An O atom (bonded to C, and to Ru of the surface; one of 3 alike) of intact adsorbed tricarbonyl(2,3-dimethylbutadiene)ruthenium on bare (0001)-oriented ruthenium surface (coverage 0.99 per nm²) was studied in RPBE ΔSCF on r2SCAN+rVV10 geometries (remark: not checked against measurements; at best metastable, as a reacted form is lower), where its core-level O 1s binding-energy shift (relative to O bonded to C in gaseous Ru(dmbd)(CO)3, after adding the adsorbate-free surface's work function) equals -3.22 eV.

Within r2SCAN ΔSCF on r2SCAN+rVV10 geometries, an O atom (in F4HMoO; bonded to H and Mo; accepting 2 H bonds from O) of the adsorbed product of the step O-MoF5* + H2O → O-MoF4(OH)* + HF (earlier: MoF6 binds at O-H and loses F as HF) on hydroxylated alpha-phase Al2O3 (0001) with 15.3 × 10¹⁴ bridging OH groups per cm² (coverage 0.73 per nm²) (remark: not checked against measurements; the product may have lower forms; less sure, as electrons probably drifted into a level that the hole pulls down) is found to have a core-level O 1s binding-energy shift (relative to O bonded to 2 H in gaseous H2O) of -3.00 eV and a final-state (screening) part of the O 1s shift (relative to O bonded to 2 H in gaseous H2O) of -3.29 eV.

An O atom (neighbours In at 2.16 Å (which has 5 O), In at 2.16 Å (6 O), In at 2.19 Å (5 O), In at 2.29 Å (5 O)) in amorphous In-Ga-Zn-O (In:Ga:Zn = 10:1:1) (defect-free, quenched sample 3) was studied in r2SCAN ΔSCF (remark: not checked against measurements; a learned potential made the glass), where its core-level O 1s binding-energy shift (relative to its element's mean in the defect-free film) equals -0.04 eV.

An O atom (bonded to 2 Si at 1.60 to 1.64 Å with an angle of 129°; 0.8 Å into the amorphous SiO2 from the interface at the Si face (0001) of 4H-SiC) in a stack of SiO2 on the {0001} faces of 4H-SiC (structural model 2) was studied in HSE06 ΔSCF (remark: atoms' shifts narrowly missed their lab check; one small model of the interface), where its core-level O 1s binding-energy shift (relative to the mean line inside the amorphous SiO2) equals -0.82 eV.